α-cristobalite SiO$_{2}$ cut along the (101) plane and hydroxylated to 4.9 Q³ Si–OH groups per nm², etch step (*O)3GeF + HCl(g) → (*O)2GeClF + *OH (HCl breaking the Ge-O back bond; Ge in place of the reacting Si atom), in-plane cell area of 1.63 nm² / r²SCAN+rVV10 (remark: charges from the smooth valence density) / sum of the Bader charges of the atoms from the gas phase at the TS: -0.01 e / total QTAIM charge of the gas-derived atoms with the reaction products adsorbed: 0.19 e